First-principles data

r2SCAN+rVV10 gives Sc5Sb4S [R-3m, no. 166] a ratio of the second-greatest to the greatest of the three principal plasma energies of 1, a share of sunlight that a flat surface absorbs of 56 %, a transmittance of daylight through a film 200 nm thick of 0.00 %, a plasmonic quality −ε1/ε2 at 555 nm of 0.00, a reflectance at 555 nm of 44 % and a contrast of the reflectance between polarisations at 555 nm of 0 points. r²SCAN predicts that RuNb2B2 [P4/mnc, no. 128] has a ratio of the second-greatest to the greatest of the three principal plasma energies of 1, a share of sunlight that a flat surface absorbs of 42 %, a transmittance of daylight through a film 10 nm thick of 19 %, a plasmonic quality −ε1/ε2 at 633 nm of 0.00, a reflectance at 633 nm of 54 % and a contrast of the reflectance between polarisations at 633 nm of 6 points. r²SCAN predicts that AlZr3O [Cmcm, no. 63] has a ratio of the second-greatest to the greatest of the three principal plasma energies of 0.60, a share of sunlight that a flat surface absorbs of 46 %, a transmittance of daylight through a film 200 nm thick of 0.00 %, a plasmonic quality −ε1/ε2 at 555 nm of 0.00, a reflectance at 555 nm of 50 % and a contrast of the reflectance between polarisations at 555 nm of 10 points. r²SCAN gives ordered Hf0.75Ti0.25C [R-3m, no. 166] a ratio of the second-greatest to the greatest of the three principal plasma energies of 0.98, a share of sunlight that a flat surface absorbs of 51 %, a transmittance of daylight through a film 10 nm thick of 33 %, a plasmonic quality −ε1/ε2 at 633 nm of 0.00, a reflectance at 633 nm of 45 % and a contrast of the reflectance between polarisations at 633 nm of 0 points. r²SCAN gives Zr2CN [R-3m, no. 166] a ratio of the second-greatest to the greatest of the three principal plasma energies of 0.97, a share of sunlight that a flat surface absorbs of 44 %, a transmittance of daylight through a film 10 nm thick of 67 %, a plasmonic quality −ε1/ε2 at 800 nm of 1.508, a reflectance at 800 nm of 69 % and a contrast of the reflectance between polarisations at 800 nm of 10 points. r²SCAN predicts that HoAlGe [Cmcm] has a ratio of the second-greatest to the greatest of the three principal plasma energies of 0.87, a share of sunlight that a flat surface absorbs of 45 %, a transmittance of daylight through a film 10 nm thick of 21 %, a plasmonic quality −ε1/ε2 at 633 nm of 0.00, a reflectance at 633 nm of 56 % and a contrast of the reflectance between polarisations at 633 nm of 10 points. r²SCAN gives Pd5SnTe2 [Pbam] a ratio of the second-greatest to the greatest of the three principal plasma energies of 0.85, a share of sunlight that a flat surface absorbs of 37 %, a transmittance of daylight through a film 10 nm thick of 31 %, a plasmonic quality −ε1/ε2 at 633 nm of 0.38, a reflectance at 633 nm of 61 % and a contrast of the reflectance between polarisations at 633 nm of 10 points. r²SCAN predicts that CuPtBa6 [Amm2, no. 38] has a ratio of the second-greatest to the greatest of the three principal plasma energies of 0.95, a share of sunlight that a flat surface absorbs of 44 %, a transmittance of daylight through a film 200 nm thick of 0.00 %, a plasmonic quality −ε1/ε2 at 555 nm of 0.65, a reflectance at 555 nm of 54 % and a contrast of the reflectance between polarisations at 555 nm of 8 points. r2SCAN+rVV10 predicts that Ag2HgSnSe4 [Pmn21] (remark: only rough, in a semimetal) has a ratio of the second-greatest to the greatest of the three principal plasma energies of 0.55. r²SCAN gives GaTa4Si [P4/mcc, no. 124] a ratio of the second-greatest to the greatest of the three principal plasma energies of 0.57, a share of sunlight that a flat surface absorbs of 45 %, a transmittance of daylight through a film 10 nm thick of 19 %, a plasmonic quality −ε1/ε2 at 633 nm of 0.00, a reflectance at 633 nm of 53 % and a contrast of the reflectance between polarisations at 633 nm of 6 points. r²SCAN predicts that Ti4SiN3 [P63/mmc, no. 194] has a ratio of the second-greatest to the greatest of the three principal plasma energies of 1, a share of sunlight that a flat surface absorbs of 35 %, a transmittance of daylight through a film 10 nm thick of 23 %, a plasmonic quality −ε1/ε2 at 532 nm of 1.046, a reflectance at 532 nm of 71 % and a contrast of the reflectance between polarisations at 532 nm of 9 points. r²SCAN gives AlIr4Ta3 [P4/mmm, no. 123] a ratio of the second-greatest to the greatest of the three principal plasma energies of 1, a share of sunlight that a flat surface absorbs of 47 %, a transmittance of daylight through a film 200 nm thick of 0.00 %, a plasmonic quality −ε1/ε2 at 555 nm of 0.00, a reflectance at 555 nm of 51 % and a contrast of the reflectance between polarisations at 555 nm of 4 points. r²SCAN predicts that Sc2TiIr5B2 [P4/mbm] has a ratio of the second-greatest to the greatest of the three principal plasma energies of 0.15, a share of sunlight that a flat surface absorbs of 47 %, a transmittance of daylight through a film 10 nm thick of 19 %, a plasmonic quality −ε1/ε2 at 633 nm of 0.00, a reflectance at 633 nm of 51 % and a contrast of the reflectance between polarisations at 633 nm of 3 points. r2SCAN+D4 predicts that Sb2Se [P-3m1, no. 164] (remark: only rough, in a semimetal) has a ratio of the second-greatest to the greatest of the three principal plasma energies of 1. r2SCAN+rVV10 predicts that Y4TeS2 [R-3m, no. 166] has a ratio of the second-greatest to the greatest of the three principal plasma energies of 1, a share of sunlight that a flat surface absorbs of 50 %, a transmittance of daylight through a film 10 nm thick of 44 %, a plasmonic quality −ε1/ε2 at 633 nm of 0.12, a reflectance at 633 nm of 50 % and a contrast of the reflectance between polarisations at 633 nm of 3 points. r²SCAN predicts that Sc7Sn3N2 [I4/mmm] has a ratio of the second-greatest to the greatest of the three principal plasma energies of 1, a share of sunlight that a flat surface absorbs of 53 %, a transmittance of daylight through a film 200 nm thick of 0.00 %, a plasmonic quality −ε1/ε2 at 555 nm of 0.00, a reflectance at 555 nm of 44 % and a contrast of the reflectance between polarisations at 555 nm of 3 points. r²SCAN gives NbZr3C4 [Cmmm, no. 65] a ratio of the second-greatest to the greatest of the three principal plasma energies of 0.97, a share of sunlight that a flat surface absorbs of 54 %, a transmittance of daylight through a film 10 nm thick of 32 %, a plasmonic quality −ε1/ε2 at 633 nm of 0.00, a reflectance at 633 nm of 40 % and a contrast of the reflectance between polarisations at 633 nm of 1 points. r²SCAN gives AlHf3O [Cmcm, no. 63] a ratio of the second-greatest to the greatest of the three principal plasma energies of 0.70, a share of sunlight that a flat surface absorbs of 46 %, a transmittance of daylight through a film 200 nm thick of 0.00 %, a plasmonic quality −ε1/ε2 at 555 nm of 0.00, a reflectance at 555 nm of 49 % and a contrast of the reflectance between polarisations at 555 nm of 7 points. r²SCAN gives V4Cu3O12 [Im-3, no. 204] a ratio of the second-greatest to the greatest of the three principal plasma energies of 1, a share of sunlight that a flat surface absorbs of 64 %, a transmittance of daylight through a film 10 nm thick of 42 %, a plasmonic quality −ε1/ε2 at 633 nm of 0.00, a reflectance at 633 nm of 39 % and a contrast of the reflectance between polarisations at 633 nm of 0 points. r2SCAN+rVV10 gives CuY2Ge4 [Amm2, no. 38] a ratio of the second-greatest to the greatest of the three principal plasma energies of 0.93, a share of sunlight that a flat surface absorbs of 43 %, a transmittance of daylight through a film 10 nm thick of 22 %, a plasmonic quality −ε1/ε2 at 1550 nm of 0.28, a reflectance at 1550 nm of 68 % and a contrast of the reflectance between polarisations at 1550 nm of 14 points. r²SCAN gives Zr3In [Pm-3m] a ratio of the second-greatest to the greatest of the three principal plasma energies of 1, a share of sunlight that a flat surface absorbs of 38 %, a transmittance of daylight through a film 10 nm thick of 21 %, a plasmonic quality −ε1/ε2 at 532 nm of 0.135, a reflectance at 532 nm of 56 % and a contrast of the reflectance between polarisations at 532 nm of 0 points. r²SCAN predicts that Be2RhMn [Fm-3m, no. 225] has a ratio of the second-greatest to the greatest of the three principal plasma energies of 1, a share of sunlight that a flat surface absorbs of 41 %, a transmittance of daylight through a film 10 nm thick of 25 %, a plasmonic quality −ε1/ε2 at 633 nm of 0.04, a reflectance at 633 nm of 53 % and a contrast of the reflectance between polarisations at 633 nm of 0 points. r²SCAN gives TbS [Pm-3m] a ratio of the second-greatest to the greatest of the three principal plasma energies of 1, a share of sunlight that a flat surface absorbs of 55 %, a transmittance of daylight through a film 10 nm thick of 68 %, a plasmonic quality −ε1/ε2 at 633 nm of 0.00, a reflectance at 633 nm of 27 % and a contrast of the reflectance between polarisations at 633 nm of 0 points. r2SCAN+rVV10 predicts that SnCdSb2 [I-42d, no. 122] (remark: only rough, in a semimetal) has a ratio of the second-greatest to the greatest of the three principal plasma energies of 0.85.